Computed values

## YSi3 (I4/mmm), calculated at 300 K
r2SCAN results
third-order anharmonic force in classically sampled thermal configurations as a percent of the harmonic force: 21
% of heat-carrying phonon scattering from 4ph processes: 7
wave-like tunneling share of κ_L in percent: 8

## aluminum monoxycarbide (R-3m), calculated at 300 K
r2SCAN results
third-order anharmonic force in classically sampled thermal configurations as a percent of the harmonic force: 12
% of heat-carrying phonon scattering from 4ph processes: 7
wave-like tunneling share of κ_L in percent: 3

## BaTm2ZnO5 (Pnma), calculated at 600 K
r2SCAN results
third-order anharmonic force in classically sampled thermal configurations as a percent of the harmonic force: 20
% of heat-carrying phonon scattering from 4ph processes: 10
wave-like tunneling share of κ_L in percent: 28

## Co5FeS8 (F-43m), at 300 K
r2SCAN results
third-order anharmonic force in classically sampled thermal configurations as a percent of the harmonic force: 17
% of heat-carrying phonon scattering from 4ph processes: 4
wave-like tunneling share of κ_L in percent: 1

## indium vanadate (Pnc2), calculated at 600 K
r2SCAN results
third-order anharmonic force in classically sampled thermal configurations as a percent of the harmonic force: 20
% of heat-carrying phonon scattering from 4ph processes: 15
wave-like tunneling share of κ_L in percent: 19

## ilmenite-type NiMnO3, calculated at 600 K
r²SCAN+U results
third-order anharmonic force in classically sampled thermal configurations as a percent of the harmonic force: 18
% of heat-carrying phonon scattering from 4ph processes: 7
wave-like tunneling share of κ_L in percent: 4

## strontium tantalum oxynitride (Cc), calculated at 300 K
r2SCAN results
third-order anharmonic force in classically sampled thermal configurations as a percent of the harmonic force: 14
% of heat-carrying phonon scattering from 4ph processes: 12
wave-like tunneling share of κ_L in percent: 11

## CoAuO2 (P63/mmc), at 300 K
r²SCAN+U results
third-order anharmonic force in classically sampled thermal configurations as a percent of the harmonic force: 14
% of heat-carrying phonon scattering from 4ph processes: 9
wave-like tunneling share of κ_L in percent: 0.00

## Ba3MgRu2O9 (P-3m1), calculated at 300 K
r2SCAN results
third-order anharmonic force in classically sampled thermal configurations as a percent of the harmonic force: 15
% of heat-carrying phonon scattering from 4ph processes: 4
wave-like tunneling share of κ_L in percent: 5

## Ag2MgSiSe3S (Cm), calculated at 300 K
r2SCAN results
third-order anharmonic force in classically sampled thermal configurations as a percent of the harmonic force: 22
% of heat-carrying phonon scattering from 4ph processes: 27
wave-like tunneling share of κ_L in percent: 23

## Ba2Ta2TeO10 (Pbca), calculated at 600 K
r2SCAN results
third-order anharmonic force in classically sampled thermal configurations as a percent of the harmonic force: 19
% of heat-carrying phonon scattering from 4ph processes: 10
wave-like tunneling share of κ_L in percent: 33

## MgAlON (Pca21), at 300 K
r2SCAN results
third-order anharmonic force in classically sampled thermal configurations as a percent of the harmonic force: 14
% of heat-carrying phonon scattering from 4ph processes: 3
wave-like tunneling share of κ_L in percent: 1

## Sr3MoO6 (R-3), at 300 K
r2SCAN results
third-order anharmonic force in classically sampled thermal configurations as a percent of the harmonic force: 16
% of heat-carrying phonon scattering from 4ph processes: 4
wave-like tunneling share of κ_L in percent: 7

## 21H-silicon carbide (P3m1), calculated at 600 K
r2SCAN results
third-order anharmonic force in classically sampled thermal configurations as a percent of the harmonic force: 15
% of heat-carrying phonon scattering from 4ph processes: 3
wave-like tunneling share of κ_L in percent: 2

## Cr2Te2BrCl (Pmm2), at 600 K
r²SCAN+rVV10 results
third-order anharmonic force in classically sampled thermal configurations as a percent of the harmonic force: 27
% of heat-carrying phonon scattering from 4ph processes: 16
wave-like tunneling share of κ_L in percent: 2

## SrMgP3O2N5 (P21/c), calculated at 600 K
r2SCAN results
third-order anharmonic force in classically sampled thermal configurations as a percent of the harmonic force: 16
% of heat-carrying phonon scattering from 4ph processes: 13
wave-like tunneling share of κ_L in percent: 36